HSE06-D3(BJ)//r2SCAN+rVV10 predicts that the etch step (*Ge)GeBr3 + Br(g) → *Ge• + GeBr4(g) (Br• breaking the last Ge-Ge back bond; once the site has reacted with 2 HBr) on Ge(100)-(2×1) slab fully H-capped at the dimers, one H per dimer atom (A = 1.28 nm² per surface cell) (remark: not checked against measurements; a structure isn't fully relaxed; its electronic state is in doubt) has a desorption energy of the gaseous product of 0.71 eV. RPBE//r2SCAN+rVV10 gives the etch step (*Si)SiBr3 + Br(g) → *Si• + SiBr4(g) (Br• breaking the last Si-Si back bond; once the site has reacted with 2 HBr) on Si(100)-(2×1) slab fully H-capped at the dimers, one H per dimer atom (A = 1.18 nm² per surface cell) (remark: not checked against measurements; the path was followed in a higher electronic state) a desorption energy of the gaseous product of -0.29 eV. HSE06-D3(BJ)//r2SCAN+rVV10 gives the etch step (*C)3Si• + Br2(g) → (*C)3SiBr + Br(g) (the dangling bond taking Br from Br2) on SiC (4H polytype, (0001) surface, each top Si singly H-terminated) (0.98 nm² slab model) (remark: not checked against measurements; on the hexagonally stacked one of this polytype's two terraces) a desorption energy of the gaseous product of 0.35 eV. r2SCAN+rVV10 predicts that the etch step *AlF2 + *O + HF(g) + HF(g) → *AlF2-F + *O-H + HF(g) (HF splitting its H-F bond over AlF2 and O, with a second HF as the proton's relay) on a-Al2O3 with a surface fluorine concentration of 7.2 at./nm² (Al site starting with two Al–F bonds (1.65, 1.72 Å) and two Al–O bonds (1.79, 1.82 Å), 1.11 nm² periodic cell) (remark: not checked against measurements; a better way to the gas may need less; one patch of a glass that a learned potential made; one site of one small amorphous model; the surface is metastable, as it has a lower form) has a desorption energy of the gaseous product of 0.83 eV. RPBE//r2SCAN+rVV10 predicts that the etch step *WO + *F → WOF(g) (the W is an adatom, and takes F from the terrace) on W(110) with 0.9 F per nm² on its terrace (1.13 nm² cell) (remark: not checked against measurements; the open-shell product is less sure) has a desorption energy of the gaseous product (from its lowest adsorbed form found) of 5.30 eV. r2SCAN+rVV10 predicts that the etch step (*O)SiF3 + ClF3(g) → *OClF2 + SiF4(g) (ClF3 breaking the last Si-O back bond; once the site has reacted with 1 HF) on (0001)-oriented α-quartz (SiO2) with surface fluorine at an areal density of 9.7 atoms/nm² (1.44 nm² slab model) (remark: not checked against measurements; a better way to the gas may need less) has a desorption energy of the gaseous product of 0.37 eV. HSE06-D3(BJ)//r2SCAN+rVV10 gives the etch step *OH + *OH → *O + H2O(g) (H2O forming from OH and a neighbouring OH; once the site has reacted with 2 HBr) on bare (101) surface of anatase TiO2 (1.16 nm² slab model) (remark: not checked against measurements; includes a rearrangement after desorption) a desorption energy of the gaseous product of 0.71 eV. ωB97M-V//r2SCAN+rVV10 predicts that the ligand transfer F* + TiCl4 → Cl* + TiFCl3, which hands Cl to a top Hf atom (originally bonded to 5 F and 3 O; already with 2 Cl in place of as many F; already 2.8 Å from its original site) on fluorinated monoclinic HfO2(-111), with 18.3 F per nm² (1.31 nm² cell) (remark: not checked against measurements; includes a rearrangement after desorption; the starting surface has a lower form; the surface is metastable, as it has a lower form) has a desorption energy of the gaseous product of -0.16 eV.